rearranged form of α-cristobalite SiO2(101) with NH2, recoil ejection of O from the surface, O bonded to 2 Si atoms of the slab and 2.29 Å lower than the highest atom, initial velocity along the outward normal, 1.63 nm² supercell, T = 0 K
functional: r²SCAN
remark: on a coarse k-mesh that may miss the band edges
theoretical bandgap (E<sub>g</sub>) of the slab model before recoil momentum is imparted: 5.65 eV

H-terminated Si<sub>0.5</sub>Ge<sub>0.5</sub>(100)-(2×1) (one H per dimer atom), recoil ejection of GeH from the surface, kick 25° from the outward normal at a random open azimuth to the group GeH as a whole, which has 2 Ge-Ge and 1 Ge-Si bonds to the surface and whose Ge lies 1.45 Å below the highest atom, 1.22 nm² cell at 0 K
functional: r²SCAN
remark: on a coarse k-mesh that may miss the band edges
theoretical bandgap (E<sub>g</sub>) of the slab model before recoil momentum is imparted: 1.71 eV

trigonal La<sub>2</sub>O<sub>3</sub>(0001) (P-3m1, trigonal), A-type structure, 18.4 Å slab, relaxed in the 1×1 cell, cut between atomic planes 1.79 Å apart, with O outermost on both sides
functional: r²SCAN
remark: on a k-mesh that may miss the band edges
theoretical slab band gap including surface states: 4.37 eV

pristine MgO(100), recoil ejection of Mg from the surface, Mg bonded to 5 O atoms of the slab and 0.04 Å lower than the highest atom, initial velocity along the outward normal, 1.41 nm² supercell, T = 0 K
functional: r²SCAN
remark: on a coarse k-mesh that may miss the band edges
theoretical bandgap (E<sub>g</sub>) of the slab model before recoil momentum is imparted: 4.14 eV